Compound; Case; Functional; Remark; Result
amorphous phase of In-Ga-Zn-O with 4:1:1 cation stoichiometry; "O atom (bonded to 3 In and 1 Zn; 3.49 Å from the defect) at an O vacancy holding one H (charge -1; as H on metal; the missing O was bonded to 3 In; nearest metals In at 2.0 Å, In at 2.1 Å, In at 2.3 Å, In at 3.1 Å and In at 3.3 Å)"; LAK on r²SCAN geometries; "such values missed their lab check; a learned potential made the glass; metals trap two of the electrons, and in HSE06 such forms are almost never as stable as charge +1; includes a lasting rearrangement of the glass; the sign means little, as η is near 1"; quadrupole coupling C_Q of ¹⁷O -2.91 MHz
amorphous GaZnO_x (Ga/Zn = 1/1); "O atom (bonded to 1 Ga and 3 Zn; 3.01 Å from the defect) at interstitial H (charge -1; as a hydroxyl; nearest metals Zn at 2.2 Å, Ga at 2.5 Å, Zn at 2.5 Å, Zn at 2.7 Å and Ga at 3.0 Å)"; DFT-r2SCAN; "such values missed their lab check; a learned potential made the glass; metals trap two of the electrons"; "quadrupole coupling C_Q of ¹⁷O 3.00 MHz; field-gradient asymmetry η 0.31"
amorphous In-Ga oxide (In:Ga = 2:1); O atom (bonded to 4 In at 2.18 to 2.38 Å), defect-free, quenched sample 4; DFT-r2SCAN; "such values missed their lab check; a learned potential made the glass"; "quadrupole coupling C_Q of ¹⁷O -3.04 MHz; field-gradient asymmetry η 0.66"
amorphous In-Ga-Zn oxide (In:Ga:Zn = 1:4:1); "O atom (bonded to 1 In and 2 Ga; 3.48 Å from the defect) at interstitial H (charge -1; as a hydroxyl; nearest metals Ga at 2.4 Å, In at 2.7 Å, Ga at 3.0 Å, Ga at 3.3 Å and Ga at 3.4 Å)"; DFT-r2SCAN; "such values missed their lab check; a learned potential made the glass; metals trap two of the electrons, and in HSE06 such forms are almost never as stable as charge +1; includes a lasting rearrangement of the glass"; "quadrupole coupling C_Q of ¹⁷O 5.86 MHz; field-gradient asymmetry η 0.50"
amorphous InZnO_x (In/Zn = 1/2); "O atom (bonded to 4 Zn; 3.96 Å from the defect) at an O vacancy (charge +2; the missing O was bonded to 3 Zn; nearest metals Zn at 2.1 Å, Zn at 2.2 Å, Zn at 2.8 Å, Zn at 2.8 Å and Zn at 3.2 Å)"; HSE06 on r²SCAN geometries; "such values missed their lab check; a learned potential made the glass"; quadrupole coupling C_Q of ¹⁷O 1.67 MHz
amorphous phase of In-Ga-Zn-O with 3:2:1 cation stoichiometry; "O atom (bonded to 3 In; 3.42 Å from the defect) at interstitial H (charge -1; as a hydroxyl; nearest metals Ga at 2.4 Å, In at 2.7 Å, Ga at 2.8 Å, Ga at 3.0 Å and Ga at 3.0 Å)"; DFT-r2SCAN; "such values missed their lab check; a learned potential made the glass; metals trap two of the electrons, and in HSE06 such forms are almost never as stable as charge +1"; "quadrupole coupling C_Q of ¹⁷O 5.98 MHz; field-gradient asymmetry η 0.21"
amorphous phase of In-Ga-Zn-O with 10:1:1 cation stoichiometry; "O atom (bonded to 4 In; 3.04 Å from the defect) at an O vacancy holding one H (charge -1; as H on metal; the missing O was bonded to 3 In; nearest metals In at 1.8 Å, In at 2.2 Å, In at 2.2 Å, In at 2.9 Å and In at 3.6 Å)"; DFT-r2SCAN; "such values missed their lab check; a learned potential made the glass; it may ionize in a larger cell; metals trap two of the electrons, and in HSE06 such forms are almost never as stable as charge +1"; "quadrupole coupling C_Q of ¹⁷O -2.87 MHz; field-gradient asymmetry η 0.84"
amorphous Ga2O3; O atom (bonded to 3 Ga at 1.86 to 2.03 Å), defect-free, quenched sample 6; HSE06 on r²SCAN geometries; "such values missed their lab check; a learned potential made the glass"; quadrupole coupling C_Q of ¹⁷O 4.21 MHz